Simulation summary

According to r2SCAN+rVV10, the reaction La* + 3 Hhfac(g) → La vacancy holding 3 H + La(hfac)3(g) at a top La atom (originally bonded to 6 O) on hexagonal La2O3(0001) with no adsorbed species (surface area of 1.20 nm² per cell) (remark: this method missed its lab check on which materials etch) has an overall energy of reaction per atom etched of -2.34 eV.

At the RPBE//r2SCAN+rVV10 level, the reaction Cd* + 2 F* + Al(CH3)3(g) → Cd vacancy + CdF(CH3)(g) + AlF(CH3)2(g) at a top Cd atom (originally bonded to 7 F) on CdF2(111) (1.50 nm² cell) (remark: r2SCAN+rVV10 missed its lab check on which materials etch) shows an overall energy of reaction per atom etched of 0.80 eV.

According to rev-vdW-DF2//r2SCAN+rVV10, the etch reaction ScF3(s) + 3 HI(g) → ScI3(g) + 3 HF(g) of ScF3 (bulk) (Pm-3m) (remark: only r2SCAN+rVV10 has a lab check's verdict) has an overall energy of reaction per atom etched of 4.09 eV.

According to rev-vdW-DF2//r2SCAN+rVV10, the reaction Sn* + 4 F* + SiH4(g) → Sn vacancy + SnHF3(g) + SiH3F(g) at a top Sn atom (originally bonded to 6 F) on SnF4(001) (1.65 nm² cell) (remark: r2SCAN+rVV10 missed its lab check on which materials etch) has an overall energy of reaction per atom etched of 2.25 eV.

At the RPBE//r2SCAN+rVV10 level, the etch reaction CaF2(s) + 2 NH3(g) → CaF2(NH3)2(g) of CaF2 (bulk) (Fm-3m) (remark: only r2SCAN+rVV10 has a lab check's verdict) shows an overall energy of reaction per atom etched of 1.75 eV.

According to r2SCAN+rVV10, the reaction Sn* + 4 F* + 2 SiH4(g) → Sn vacancy + SnH2F2(g) + 2 SiH3F(g) at a top Sn atom (originally bonded to 5 O and 1 F) on SnO2(110) (rutile, fluorinated, F coverage 9.3 nm⁻²) (surface area of 1.29 nm² per cell) (remark: this method missed its lab check on which materials etch; sensitive to the slab's thickness) has an overall energy of reaction per atom etched of 4.20 eV.

At the HSE06-D3(BJ)//r2SCAN+rVV10 level, the etch reaction 1/2 Cu2O(s) + Htfac(g) → Cu(tfac)(g) + 0.5 H2O(g) (tfac = trifluoroacetylacetonate) of Cu2O (bulk) (Pn-3m) (remark: only r2SCAN+rVV10 has a lab check's verdict) shows an overall energy of reaction per atom etched of 1.82 eV.

At the RPBE//r2SCAN+rVV10 level, the etch reaction ZnCl2(s) + 2 NMe3(g) → ZnCl2(NMe3)2(g) of bulk ZnCl2 (Pna21) (remark: only r2SCAN+rVV10 has a lab check's verdict) shows an overall energy of reaction per atom etched of -0.49 eV.

At the ωB97M-V//r2SCAN+rVV10 level, the reaction Zr* + 4 F* + 4 C2H6(g) → Zr vacancy + Zr(C2H5)4(g) + 4 HF(g) at a top Zr atom (originally bonded to 6 F) on β-ZrF4(100) (1.54 nm² cell) (remark: r2SCAN+rVV10 missed its lab check on which materials etch) shows an overall energy of reaction per atom etched of 13.68 eV.

At the r2SCAN+rVV10 level, the reaction Hf* + 4 Cl* + 4 H2(g) → Hf vacancy + HfH4(g) + 4 HCl(g) at a top Hf atom (originally bonded to 4 O and 3 Cl) on chlorine-terminated m-HfO2(-111) with a Cl surface density of 9.2 nm⁻² (surface area of 1.31 nm² per cell) (remark: this method missed its lab check on which materials etch; includes the strain of a crowded layer; may include a rearrangement of the surface) shows an overall energy of reaction per atom etched of 10.38 eV.

According to rev-vdW-DF2//r2SCAN+rVV10, the reaction Al* + 3 HCl(g) + NH3(g) → Al vacancy holding 3 H + AlCl3(NH3)(g) at a top Al atom (originally bonded to 3 O) on bare amorphous Al2O3 (1.11 nm² cell) (remark: not checked against measurements; one patch of a glass that a learned potential made) has an overall energy of reaction per atom etched of -3.47 eV.

According to rev-vdW-DF2//r2SCAN+rVV10, the reaction Mo* + 3 HCOOH(g) → Mo(HCOO)3(g) + 1.5 H2(g) at the added Mo atom (originally bonded to 4 Mo) on Mo(110) with an adatom (1.75 nm² cell) (remark: not checked against measurements) has an overall energy of reaction per atom etched of 0.19 eV.